According to r2SCAN, VWAsP (Pmn21) has a formation energy of -0.48 eV/atom.
According to r²SCAN+rVV10, Tb8CrTe13Cl (Cmc21) has a formation energy of -1.61 eV/atom.
According to r2SCAN, Hf3IrPd2Al3 (P-62m) has a formation energy of -0.82 eV/atom.
According to r2SCAN, Pd3NiTiZr2As4 (Pm) has a formation energy of -0.83 eV/atom.
According to r²SCAN+rVV10, CuCs2PS4 (Fddd) has a formation energy of -0.91 eV/atom.
At the r2SCAN level, In2Rh3Se2 (R-3m) shows a formation energy of -0.52 eV/atom.
At the r2SCAN level, ZnNiBa2N (P4/mmm) shows a formation energy of -0.34 eV/atom.
At the r²SCAN+rVV10 level, BaTe (P6_3/mmc) shows a formation energy of -2.03 eV/atom. Experimentally, BaTe (Fm-3m) has a formation enthalpy of -64.4 kcal/mol (298 K).
According to r2SCAN, Ga5Ag6 (C2/m) has a formation energy of 0.09 eV/atom.
At the r2SCAN level, NpPa2AcO8 (I-4m2) shows a formation energy of -3.86 eV/atom.
According to r2SCAN, AlGaAu2La (I-4m2) has a formation energy of -0.77 eV/atom.
At the r2SCAN level, GaPt2Ni5Si2 (P4/mbm) shows a formation energy of -0.44 eV/atom.